r2SCAN+rVV10 run on hydroxylated α-Al2O3(0001), with 15.3 bridging OH per nm², band of the O-C stretch of CH3 bonded to O (the lower in wavenumber of 2 such; 2 modes per cell) at the reacting site after the step O-H* + Hf(OMe)4 → O-Hf(OMe)3* + MeOH, 1.4 nm² cell (remark: such values missed their lab check in r2SCAN+rVV10; the product may have lower forms) finished: lower end of the band's harmonic frequency range = 1103 cm^-1, ω_harm (highest mode of the band) = 1122 cm^-1, harmonic frequency ω seen with the IR field perpendicular to the surface plane = 1122 cm^-1, IR frequency in the harmonic approximation, with the E-field along the surface = 1107 cm^-1
r2SCAN+rVV10 run on Si(110) surface with all other sites capped by H, band of the bend of SiH bonded to Ge and two Si (mixed with the bend of SiH bonded to three Si; 3 modes per cell) at the reacting site before the step SiH2Cl2(g) → SiHCl2* + H* (at two bonded surface atoms (bare Ge and bare Ge)), 1.3 nm² cell finished: lower end of the band's harmonic frequency range = 605 cm^-1, ω_harm (highest mode of the band) = 652 cm^-1